First-principles data

According to r2SCAN+D3(BJ)-ATM, Re substituting for Ge in chalcopyrite ZnGeP2 in I-42d (1 in 8) has a net spin magnetic moment per cell of 0.941 μB and a largest local magnetic moment (spin contribution) of 0.455 μB.
According to HSE06, Sr substituting for Ba (site 1 of 2) in NaBa3Ru2O9 in P-3m1 (1 in 6) has a substitutional energy of 0.11 eV.
At the HSE06 level, a neutral H interstitial in Ag3GaAl2 in Pmmn (24-atom cell) shows a DOS within ~0.4 eV of E_F of 0.186 states/eV per atom.
According to MS-B86bl, the (001) surface of intermetallic Ti2Al in #62 (12.6 Å thick film) has a computed band gap of 0.00 eV.
At the r2SCAN level, TiV2NbO8 (titanium vanadium niobium oxide) in #35 shows a DOS within ~0.4 eV of E_F of 0.273 states/eV per atom, a spin polarization near E_F of 99.77 % and a largest local magnetic moment (spin contribution) of 1.242 μB.
At the r2SCAN level, a neutral native Zn interstitial in intermetallic Sc3Co2Zn3 in #189 (24-atom host supercell) shows a largest displacement magnitude among host-lattice atoms of 0.292 angstrom.
At the r2SCAN level, Ag replacing Pd (site 1 of 3) in ordered LaPd2As1.5P0.5 in #115 (1 of 16 replaced) shows a DOS within ~0.4 eV of E_F of 0.348 states/eV per atom.
According to HSE06, Ag replacing Cd in Pb4CdS5 (lead cadmium sulfide) in #79 (1 of 4 replaced) has a computed largest spacing between adjacent energy levels near the Fermi level of 1.254 eV and a computed energy of the lowest unoccupied state relative to the highest occupied state of 0.000 eV.
At the r2SCAN level, Cs2TlCl5 (cesium thallium chloride) in #107 shows a computed band gap of 2.63 eV.
At the r2SCAN level, the (100) surface of V5Mo7 in C2/m (6.5 Å film) shows a surface energy of 3.11 J/m2.
According to optB88-vdW, Te replacing Se (3-fold site) in Chevrel-phase Mo6SrSe8 (1 of 16 replaced) (remark: doubtful: it includes the strain energy of another functional's geometry) has a substitutional energy of 1.04 eV.
At the HSE06 level, the (010) surface of ordered Cd0.25Hg0.25Zn0.5Te in #8 (6.6 Å thick film) shows a mean nearest-neighbour (NN) spacing of 2.665 angstrom, a separation of the film's two opposite outermost atomic planes of 4.993 angstrom and a shortest interatomic distance of 2.583 angstrom.
At the AM05 level, Ca4Cd3AuZn8 in Cm (remark: doubtful: it includes the strain energy of another functional's geometry) shows a ΔH_mix relative to CaAuZn2 (Cmcm) and CaCdZn2 (Cmcm) of 5.277 meV per atom.
At the PBEsol level, intermetallic VPt12Pd3 in #123 shows an incompressibility of 272 GPa.
According to HSE06, the (001) surface of intermetallic CaMgIn in #62 (8.7 Å thick film) has a work function Φ of 3.15 eV.
At the rVV10 level, a sheet of HfTiSSe3 in Pm (1 layer) shows an E_form of -1.16 eV per atom.